Calculated properties

Formula	Symmetry	System	Functional	Remark	Heat of formation [eV per atom]	lab value
monoclinic Ba2 Se4 Si1	P2_1/m, monoclinic	-	LDA	doubtful: it includes the strain energy of another functional's geometry	-1.45	-
LaAu3	P63/mmc	-	optB86b-vdW	doubtful: it includes the strain energy of another functional's geometry	-0.70	-
monoclinic La1 Nb1 O4	P2/c, monoclinic	-	HSE06	-	-3.27	-
rhombohedral O3 Pb1 Zr1	R-3c, rhombohedral	-	LDA	doubtful: it includes the strain energy of another functional's geometry	-2.77	-
orthorhombic Hg1 Se1 Te1 Zn1	Pmn2_1, orthorhombic	-	r2SCAN+SOC	-	-0.46	-
tetragonal O4 Si1 Zn2	I-42m, tetragonal	-	r2SCAN	-	-2.26	O4 Si1 Zn2 (R-3): formation enthalpy = -1636.7 kJ/mol, or -2.4233 eV/atom (298 K)
tetragonal Ge1 Se2	P4_12_12, tetragonal	-	LAK	doubtful: it includes the strain energy of another functional's geometry	-0.22	Ge1 Se2 (phase not stated): formation enthalpy = -93.2 kJ/mol, or -0.322 eV/atom (single crystal, 298.15 K, mean of two discrepant calorimetric methods, uncertainty 12 kJ/mol, fluorine combustion)
trigonal Ni2 Rh7	P-31m, trigonal	-	PBEsol	-	0.05	-
monoclinic Ag2 Hf1 S2 Se1	C2/m, monoclinic	-	r2SCAN	-	-0.88	-
trigonal Cl6 Na1 Rb2 Rh1	P-3m1, trigonal	-	HSE06	-	-1.60	-
rhombohedral Se2 Ti1	R-3m, rhombohedral	sheet, thickness 1 layer	MACE-MPA-0 (machine-learned potential)	doubtful: it includes the strain energy of another functional's geometry	-1.11	-
hexagonal In3 Pd2 Sc3	P-62m, hexagonal	-	r2SCAN	-	-0.78	-
monoclinic Ga4 In1 N1 P3 Sb1	Cm, monoclinic	-	r2SCAN	-	-0.32	-
rhombohedral I6 In1 Rb1 Tl1 Y1	R3, rhombohedral	-	MS-PBEl	-	-1.16	-
monoclinic Br2 Cd1 Cl4 Rb1 Sb1	C2, monoclinic	-	r2SCAN	-	-1.35	-
monoclinic Ag1 Cu1 Pd4 Sn8	C2/m, monoclinic	-	PBEsol	-	-0.34	-
orthorhombic Nb2 Ni1 V1	Ama2, orthorhombic	-	HSE06	-	-0.02	-
monoclinic Au1 Ca2 Ge2	C2/m, monoclinic	-	r2SCAN	-	-0.77	-
MgTiPdIn	P4mm	-	PBEsol	-	-0.40	-
Mg2Zn3Al2	C2/m	-	OFR2	doubtful: it includes the strain energy of another functional's geometry	0.01	-
orthorhombic C1 Ga1 Nb3	Cmcm, orthorhombic	-	SOGGA	doubtful: it includes the strain energy of another functional's geometry	-0.58	-
monoclinic Nb1 Te6 Ti2	C2/m, monoclinic	-	HSE06	doubtful: it includes the strain energy of another functional's geometry	-0.71	-
Hf3Zr2TiAg6	Cmm2	-	r2SCAN	-	-0.09	-
monoclinic Bi1 Br1 Ca1 Te2	C2/m, monoclinic	-	PET-OMat-S+D3(BJ) (machine-learned potential)	-	-1.05	-
orthorhombic Ga1 Ni1 Pt4	Cmmm, orthorhombic	-	OFR2	doubtful: it includes the strain energy of another functional's geometry	-0.33	-
hexagonal Hf1 Sn1 Zr1	P-62m, hexagonal	-	r2SCAN+SOC	doubtful: it includes the strain energy of another functional's geometry	-0.49	-
monoclinic Co1 Si1	C2/m, monoclinic	-	r2SCAN	-	-0.37	Co1 Si1 (P213): formation enthalpy = -100 kJ/mol (298 K)
orthorhombic Al1 Ni5 S1 Se1	Cmcm, orthorhombic	-	r2SCAN+rVV10	-	-0.48	-
AuCuSn2	P-3m1	-	HSE06	doubtful: it includes the strain energy of another functional's geometry	-0.08	-
monoclinic Ba4 Cu8 Se5 Te3	Pm, monoclinic	-	LDA	doubtful: it includes the strain energy of another functional's geometry	-0.83	-
monoclinic Au1 Ni1 Sn4	P2_1/c, monoclinic	-	LDA	doubtful: it includes the strain energy of another functional's geometry	-0.05	-
hexagonal Al3 Co1 Sn2 Zr3	P-62m, hexagonal	-	PBEsol	-	-0.53	-